First-principles data

F-43m 3C-SiC with 1.56% Bi occupancy of the C site (7.6×10²⁰ cm⁻³), periodic array of neutral dopants, at the undoped r2SCAN lattice, no spin-orbit coupling by DFT-r2SCAN (remark: not checked against measurements; the valence band edge is ill-defined) => calculated mean energy of the Bi p level in the gap (above the valence band edge) 0.27 eV, calculated bottom of the Bi p level in the gap (above the valence band edge) -0.24 eV, calculated top of the Bi p level in the gap (above the valence band edge) 0.55 eV, Bi p gap-state occupancy 100 %, share on Bi of the Bi p level in the gap 27 %
4H-silicon carbide in P6_3mc, hexagonal, N_i, 4H polytype, charge 0, spin 1/2, about Cs symmetry, nucleus: Si with 4 C at 1.79 to 1.88 Å, 1.79 Å from the atom with the most spin, mean of 2 alike by PBEsol on HSE06 geometries => spin density integrated over the atom's Voronoi cell 0.013 electrons
an adlayer of atomic H on Si-terminated NiSi2(111), 1.15 nm² cell by rev-vdW-DF2 (remark: the surface itself rearranges) => electron work function at a surface coverage of 15.6 nm⁻² 4.55 eV, average Bader charge per adsorbate at a coverage of 15.6 nm⁻² -0.52 e, electron work function at a surface coverage of 18.2 nm⁻² 4.52 eV, average Bader charge per adsorbate at a coverage of 18.2 nm⁻² -0.52 e, electron work function at a surface coverage of 23.4 nm⁻² 4.57 eV, average Bader charge per adsorbate at a coverage of 23.4 nm⁻² -0.54 e
pristine Ru(0001), reaction Ru(EtCp)2 → C14H17Ru* + H* (by C-H scission; Ru(EtCp)2 = bis(ethylcyclopentadienyl)ruthenium) at a full inhibitor layer of trimethylamine (bound by NMe3 → C3H8N* + ½ H2; 3.2 per nm²), less one molecule per cell,, 1.57 nm² cell by r2SCAN+rVV10 (remark: not checked against measurements) => transition-state energy referenced to the reactants at infinite separation -0.57 eV, activation barrier from the adsorbed state 0.41 eV, inhibitor-induced shift in transition-state energy (inhibited minus uninhibited surface, each at its best site) 1.72 eV, reaction energy before product desorption, relative to the separated reactants -1.20 eV